{"formula": "orthorhombic CoTe₂(120) slab", "sg": "Pnnm", "xc": "RPBE", "DFT-RPBE CH₃ adsorption energy [eV]": 1.13}
{"formula": "NaIrSn2", "sg": "Cmcm", "case": "(010) surface, slab: large", "xc": "RPBE", "DFT-RPBE CH₃ adsorption energy [eV]": 0.99}